Computed values

formula; case; theory; remark; result
elementary step Ta(CH3O)3(NH3)(ad) → Ta(CH3O)3(ad) + NH3(ad) on ε-TaN(10-11) terminated by N atoms; -; rev-vdW-DF2; this method missed its lab check; reaction barrier measured from the adsorbed reactant 0.94 eV
elementary step Ni(CH3N(CH3)CH2CHN(CH3)CH3)* ⟶ Ni* + CH3N(CH3)CH2CHN(CH3)CH3* on Al/Ni-terminated NiAl(110); -; RPBE//rev-vdW-DF2; "the saddle has no imaginary mode on a rigid slab; DFT didn't follow the whole path"; reaction barrier measured from the adsorbed reactant 1.56 eV
reaction IrO* → Ir* + O* on Ir(111) precovered with 7.8 O per nm²; 1.03 nm² cell; rev-vdW-DF2; this method missed its lab check on clean surfaces' barriers; "reaction barrier measured from the adsorbed reactant 2.42 eV; ΔE_a,app (covered − clean), with gas-phase reference states 1.92 eV"
C6H6* → c-[CCHCHCHCHCH]* + H* step on the Rh(111) slab; -; r2SCAN+rVV10//rev-vdW-DF2; "the same calculation in rev-vdW-DF2 missed its lab check; the slab's lower magnetic state isn't used"; "reaction barrier measured from the adsorbed reactant 1.11 eV; transition-state energy relative to the gas-phase reactant -1.70 eV"
reaction cyclo[C(CH3)CH2CH2CHCH]* → MeCpH* + H* on Ru(0001); MeCpH: 1-methylcyclopentadiene; optB88-vdW//rev-vdW-DF2; the same calculation in rev-vdW-DF2 missed its lab check; reaction barrier measured from the adsorbed reactant 0.44 eV
SiClF3_ads → SiClF2_ads + F_ads on silicon-terminated NbSi2(10-12); -; RPBE//rev-vdW-DF2; the reactant is unbound in this method, so this means little; reaction barrier measured from the adsorbed reactant 0.91 eV
surface reaction CHOH(a) → CH(a) + OH(a) over Ni-terminated Ni2Si(100) (δ phase, axes b < a < c); -; optB88-vdW//rev-vdW-DF2; the same calculation in rev-vdW-DF2 missed its lab check; reaction barrier measured from the adsorbed reactant 0.99 eV
cleavage of Pt(CH3)(CO)2* into Pt(CO)2* and CH3* on PtSi(011) terminated by Si (axis convention b < a < c); -; rev-vdW-DF2; this method missed its lab check; reaction barrier measured from the adsorbed reactant 0.11 eV
CHNH2* decomposition to CNH2* + H* on the Si termination of C49-TiSi2(021) in the a < c < b cell setting; -; r2SCAN+rVV10//rev-vdW-DF2; the same calculation in rev-vdW-DF2 missed its lab check; reaction barrier measured from the adsorbed reactant 0.96 eV
MoO2Cl2* dissociation to MoO2Cl* + Cl* on CH3/Mo(110) with 7.1 CH3 species/nm²; 1.12 nm² cell; optB88-vdW//rev-vdW-DF2; "the same calculation in rev-vdW-DF2 missed its lab check on clean surfaces' barriers; the layer rearranges into a higher form than its reference, and a lower one may exist"; "reaction barrier measured from the adsorbed reactant 0.31 eV; transition-state energy relative to the gas-phase reactant -2.46 eV; ΔE_a,app (covered − clean), with gas-phase reference states 2.01 eV"
CH2C_ads → CHC_ads + H_ads on silicon-terminated Mo5Si3(110); -; optB88-vdW//rev-vdW-DF2; "the same calculation in rev-vdW-DF2 missed its lab check; the barrier may be too low, as DFT didn't follow the whole path"; reaction barrier measured from the adsorbed reactant 1.16 eV
SiF2CH3* → CH3* + SiF2* on Ru/Si-terminated RuSi(110) with the CsCl structure; -; optB88-vdW//rev-vdW-DF2; the same calculation in rev-vdW-DF2 missed its lab check; reaction barrier measured from the adsorbed reactant 1.06 eV
the reaction Mo(HBr)(NH2)Br2* → Mo(NH2)Br2* + HBr* on Mo/N-terminated β-Mo2N(001); -; optB88-vdW//rev-vdW-DF2; the same calculation in rev-vdW-DF2 missed its lab check; reaction barrier measured from the adsorbed reactant 0.43 eV
HCO(a) → CO(a) + H(a) on RhAl(110)-Al/Rh; -; rev-vdW-DF2; this method missed its lab check; reaction barrier measured from the adsorbed reactant 0.66 eV
reaction Ti(cyclo[CCHCHCHCH])Cl3* → TiCl3* + cyclo[CCHCHCHCH]* on Al-terminated γ-TiAl(110); -; rev-vdW-DF2; this method missed its lab check; reaction barrier measured from the adsorbed reactant 0.58 eV
SiCl2N(CH3)2_ads → SiClN(CH3)2_ads + Cl_ads on silicon-terminated CoSi2(111); -; rev-vdW-DF2; this method missed its lab check; reaction barrier measured from the adsorbed reactant 0.57 eV
SiH2(ads) → SiH(ads) + H(ads) on the Ni(111) surface; -; rev-vdW-DF2; this method missed its lab check; reaction barrier measured from the adsorbed reactant 0.00 eV
reaction Al(CH3CH(CH2)CH3)2(CH3)* → Al(CH3CH(CH2)CH3)2* + CH3* on Al-terminated Al3Ta(110); -; optB88-vdW//rev-vdW-DF2; "the same calculation in rev-vdW-DF2 missed its lab check; a bond is so stretched that an adsorbate may be little more than its pieces"; reaction barrier measured from the adsorbed reactant 0.53 eV
CH2OH(ads) → CHOH(ads) + H(ads) on the Pt(111) surface; -; rev-vdW-DF2; this method missed its lab check; reaction barrier measured from the adsorbed reactant 0.54 eV
CHNH* dissociation into CH* and NH* on W(110); -; optB88-vdW//rev-vdW-DF2; the same calculation in rev-vdW-DF2 missed its lab check; reaction barrier measured from the adsorbed reactant 0.47 eV
the reaction Ni(CH3N(CH3)CH2C(CH3)O)* → Ni* + CH3N(CH3)CH2C(CH3)O* on Si-terminated NiSi2(111); -; r2SCAN+rVV10//rev-vdW-DF2; "the same calculation in rev-vdW-DF2 missed its lab check; the surface itself rearranges; an earlier saddle may be higher"; reaction barrier measured from the adsorbed reactant 0.68 eV
CH3NH* → CH3* + NH* on Al-terminated θ-CuAl2(001); -; r2SCAN+rVV10//rev-vdW-DF2; the same calculation in rev-vdW-DF2 missed its lab check; reaction barrier measured from the adsorbed reactant 1.95 eV
SiBr2I_ads → SiBrI_ads + Br_ads on silicon-terminated TaSi2(10-12); -; rev-vdW-DF2; this method missed its lab check; reaction barrier measured from the adsorbed reactant 0.26 eV
the reaction CuO(iPr-amd)* → Cu(iPr-amd)* + O* on Cu(111); iPr-amd: N,N'-diisopropylacetamidinate; r2SCAN+rVV10//rev-vdW-DF2; "the same calculation in rev-vdW-DF2 missed its lab check; the saddle has no imaginary mode on a rigid slab"; reaction barrier measured from the adsorbed reactant 0.79 eV
reaction SiH3SiHSiH3* → SiH3SiH* + SiH3* on Mo/Si-terminated tetragonal MoSi2(110); -; RPBE//rev-vdW-DF2; an adsorbate has partly split; reaction barrier measured from the adsorbed reactant 0.53 eV
Al(CH2CHCH2)I(a) → Al(CH2CHCH2)(a) + I(a) on IrAl(110)-Al/Ir; -; rev-vdW-DF2; "this method missed its lab check; DFT didn't follow the whole path"; reaction barrier measured from the adsorbed reactant 0.61 eV
the reaction Si2H6* → SiH3SiH2* + H* on Si-terminated Mo3Si(110); -; RPBE//rev-vdW-DF2; "an adsorbate has partly split; the barrier may be too low, as DFT didn't follow the whole path"; reaction barrier measured from the adsorbed reactant 0.21 eV
elementary step WF6* + * → WF5* + F* on tetragonal WSi2(112) with Si termination; -; rev-vdW-DF2; "this method missed its lab check; the saddle is mainly another motion than the bond's breaking"; "reaction barrier measured from the adsorbed reactant 0.08 eV; transition-state energy relative to the gas-phase reactant -0.89 eV"
the reaction CHNH2* → CHNH* + H* on Si-terminated ZrSi2(021) (axes c < a < b); -; optB88-vdW//rev-vdW-DF2; the same calculation in rev-vdW-DF2 missed its lab check; reaction barrier measured from the adsorbed reactant 0.84 eV
SiCl2I2* dissociation to SiClI2* + Cl* on Si-terminated RhSi(011), a MnP-type structure indexed with b < a < c; -; rev-vdW-DF2; "this method missed its lab check; a reactant or product has no intact minimum; further bonds break past the saddle"; "reaction barrier measured from the adsorbed reactant 0.25 eV; transition-state energy relative to the gas-phase reactant -0.63 eV"